Formula, Space group, System, Theory, Remark, Result
Ni2Al3, P-3m1, "Nb migration by the vacancy mechanism, on Ni's site, paired with a vacancy of Ni, rich limits set by the pure elements or spontaneous vacancies, ignoring other compounds", optB86b-vdW on r2SCAN geometries, the same calculation in r2SCAN missed its lab check; may not be converged with the cell's size; an upper bound; diffusion in real samples may be far faster, activation energy for diffusion including vacancy formation in the nickel-rich limit 2.81 eV; activation energy for diffusion including vacancy formation in the aluminum-rich limit 1.27 eV
gaseous MgCp(OSiMe3), -, name: (cyclopentadienyl)(trimethylsiloxo)magnesium, r2SCAN-D4//ωB97X-D3(BJ), not checked against measurements, EA (adiabatic) 0.29 eV; negative-ion vertical detachment energy 1.09 eV
alpha-quartz SiO2, P3_221, "N_O–Li_i, charge -1, spin 1/2, about C1 symmetry, nucleus: N with 2 Si at 1.62 to 1.63 Å and 1 Li at 1.89 Å, part of the defect, 4.43 Å from the atom with the most spin", PBEsol on HSE06 geometries, this charge is never the stable one, a_iso(¹⁴N) 1.55 MHz; ¹⁴N anisotropic hyperfine constant b (A∥ = a + 2b) 0.08 MHz; ¹⁴N nuclear quadrupole coupling constant 1.18 MHz; spin density integrated over the atom's Voronoi cell 0.002 electrons
BaZrO3 perovskite with 1 Zr on Ba sites and 1 barium vacancy per 8 f.u., -, "lowest-energy arrangement found, fully relaxed cell, space group Pmm2, pseudocubic a ≤ b ≤ c, monodomain at 0 K, strain held fixed", DFT-LDA, "not checked against measurements; the cell is polar, so this may be a frozen ferroelectric's response", ΔD/(ε0 ΔE) along b between E = ±1 MV/cm 33.4; induced dipole moment per unit volume along b in a 1 MV/cm field 2.87 μC/cm2; energy stored per unit volume in a 1 MV/cm field parallel to b 1.43 J/cm³
Zn at an Ti site in a-TiN, -, mean of the per-site values, r2SCAN meta-GGA, not checked against measurements; a learned potential made the glass; only 2 sites gave a value; sites were chosen for an easy hop of the host's atom, binding energy of the solute–V_Ti pair at neighbouring sites (positive = bound) -0.17 eV
InGaZnO4 (amorphous), -, "In atom (neighbours O at 2.12, 2.12, 2.13, 2.14 and 2.22 Å; nearest metal Zn at 3.12 Å; 5.06 Å from the defect) at an O vacancy with one H 4.1 Å away (charge 0; as H on metal; the missing O was bonded to 2 In, 1 Ga and 1 Zn; the metals nearest to the vacant site are In at 1.9 Å, In at 2.1 Å, Zn at 2.2 Å, Ga at 3.3 Å and Ga at 3.4 Å)", LAK on r2SCAN geometries, a learned potential made the glass; it may ionize in a larger cell; this form is never the stable one in HSE06, s-like net spin within the atom's PAW radius 0.003 electrons; on-site p spin magnetisation within the PAW radius 0.000 electrons; d component of the site-projected spin magnetisation (PAW sphere) 0.000 electrons
Pd2Al3, P-3m1, "isolated 1.17 nm thick (10-10) slab, 10 atomic planes, top and bottom surfaces terminated by aluminum", RPBE on rescaled r2SCAN geometries, this method missed its lab check on elements' work functions, WF 3.95 eV
monoclinic ZrO2, -, "Cl_O–Ta_Zr, 0 charge state, total spin 1, O site with 3 bonds to Zr averaging 2.09 Å, approximate point group C1", r2SCAN on HSE06 geometries, -, sum of Cl atomic spin populations 0.06 electrons; sum of O atomic spin populations 0.49 electrons; sum of Ta atomic spin populations 1.13 electrons; sum of Zr atomic spin populations 0.32 electrons
platinum adatom on free-standing single-layer 1T-SnSe2, -, -, r2SCAN+rVV10, "the adatom has sunk in, nearly as a split interstitial; such values missed their lab check", charge-state transition level (2+/1+) referenced to the VBM -0.18 eV; charge-state transition level (2+/1+) under the CBM 1.29 eV; charge-state transition energy E(+2/+1) on the absolute vacuum scale -6.52 eV; charge-state transition level (1+/0) referenced to the VBM 0.36 eV; charge-state transition level (1+/0) under the CBM 0.75 eV; charge-state transition energy E(+1/0) on the absolute vacuum scale -5.98 eV
one F atom on free-standing monolayer h-BN with a single B vacancy whose 3 rim atoms are replaced by O, -, -, transition-state theory on HSE06-D3(BJ) on r2SCAN+rVV10 geometries, "not checked against measurements; bonds of the sheet break open; rough, by a factor of ten or more; no tunnelling", decimal logarithm of the 25 °C crossing rate in s⁻¹ over the through-sheet barrier from the as-landed state -13.6; decimal logarithm of the 400 °C crossing rate in s⁻¹ over the through-sheet barrier from the as-landed state 1.0
[TaOF2(OH)2(H2O)]⁻ in aqueous solution, -, "octahedral, S = 0", ωB97M-V/SMD//B3LYP-D4 with 12 explicit outer waters, -, total IAO charge on the outer water molecules -0.13 e
"GaAlAs2:Mg (P-4m2, [Mg] = 6.8×10²⁰ cm⁻³, 6.25% of Al sites)", -, "ordered alloy supercell, periodic charge-neutral doping, pristine r2SCAN lattice constants, SOC not included", r2SCAN meta-GGA, not checked against measurements, E_VBM − EF of the pure host at equal hole concentration with a homogeneous compensating background charge 0.185 eV
W2C, P-31m, "zirconium diffusion via vacancies, substitutional on the W site, paired with V_W", PBEsol on r2SCAN geometries, the same calculation in r2SCAN missed its lab check, activation energy for diffusion with a frozen-in vacancy concentration 3.14 eV
reactant complex of the gas-phase ligand exchange MoCp2Cl2 + Al(CH3)3 → Mo(CH3)Cp2Cl + Al(CH3)2Cl, -, calculated as a singlet, PW6B95-D3(BJ)//ωB97X-D3(BJ), not checked against measurements; spin-contaminated, enthalpy change from the free reactants at 298 K -90.6 kJ/mol
amorphous oxide with a metal composition of In:Ga:Zn = 3:2:1, -, "O atom (neighbours In at 2.09 Å (which has 5 O), In at 2.09 Å (5 O), Zn at 2.17 Å (5 O), In at 2.39 Å (7 O)), melt-quench model no. 6, without defects, 1 eV smearing, energy calibration from the experimental ZnO peak position", r2SCAN with a full core hole, such values missed their lab check; a learned potential made the glass, "E_onset (O K-edge, σ = 0.25 Mb) 531.49 eV; centroid energy of the O K-edge absorption spectrum between 528 and 548 eV 538.50 eV; O K-edge XANES peak energy (peak 1 of 5) 533.0 eV; position of the 2nd of 5 oxygen K-edge absorption peaks 535.7 eV; O K-edge XAS peak energy E_peak (3rd of 5) 540.0 eV; energy of the 4th of 5 peaks in the oxygen K-edge X-ray absorption spectrum 542.1 eV"
Al(C2H5)3 + Ti(CH3)Cl3 reaction Al(C2H5)3(g) + 12 Ti(CH3)Cl3(g) → Ti3Al(s) + 9 TiCl4(g) + 9 C2H2(g) + 33/2 H2(g), -, -, rev-vdW-DF2, "this method missed its lab check, putting depositions too far uphill", reaction energy (electronic) 26.97 eV; ΔG at 200 °C with each gas at 1 bar 11.97 eV; ΔG at 300 °C with each gas at 1 bar 9.52 eV; ΔG at 400 °C with each gas at 1 bar 7.04 eV